DFT results

With r²SCAN, we obtain for P substituting for C in Zr4SiC2 (Cmcm) (1 in 8) an a-axis length of 3.491 angstrom, a lattice parameter b of 11.30 angstrom, a cell length c of 11.79 angstrom, an average distance from the impurity site to the 6 nearest atoms of 2.518 angstrom and a volume change per atom of 2.653 %.

With r²SCAN, we obtain for neutral interstitial He (He<sub>i</sub>) in TiTaW<sub>14</sub> (Cmmm) (cell size N<sub>atoms</sub> = 32) a DOS near E<sub>F</sub> (about ±0.4 eV) of 0.369 states/eV per atom.

With PET-OMat-S (machine-learned potential), we obtain for Mn<sub>5</sub>Fe<sub>3</sub>Co<sub>4</sub>Sn<sub>2</sub>Si<sub>2</sub> (I-42m) a bulk modulus K of 137 GPa.

With r²SCAN, we obtain for Pt on the Si site (Pt<sub>Si</sub>) in SiC<sub>2</sub>N<sub>4</sub> (Pn-3m) (substituted fraction x = 1/8) an a-axis length of 6.722 angstrom, an average distance from the impurity site to the 4 nearest atoms of 1.985 angstrom and a volume change per atom of 3.675 %.

With PET-OMAD-S (machine-learned potential), we obtain for AgAuSn8 (P2/c) an atomic volume of 24.8 Å³ per atom.

With LDA, we obtain for the (001) body-centered tetragonal Ga surface (11.2 Å slab) a specific surface energy of 0.58 J/m^2. Experiment gives Ga (Cmce) a mean surface energy of 0.767 J/m² (283 to 293 K).

With r²SCAN, we obtain for Be substituting for Li in LiB6C (Amm2) (1 in 8) (remark: doubtful) a cell spin magnetic moment of 0.111 Bohr magnetons and a largest local spin magnetic moment μ<sub>spin</sub> of 0.016 Bohr magnetons.

With TASK, we obtain for Cl substituting for O in LaVO4 (I41/a) (12.5% Cl) a cell spin magnetic moment of 1 Bohr magnetons and a largest local spin magnetic moment μ<sub>spin</sub> of 1.041 Bohr magnetons.